Computed values

Within GW (G₀W₀@HSE06), AlIn3Si2S2 (C2) is found to have a computed energy band gap of 1.8 eV.